First-principles data

compound  space group  functional  volume [Å³/atom]
AlB₃P₄  P4̄3m, #215  GGA-PBEsol  13.7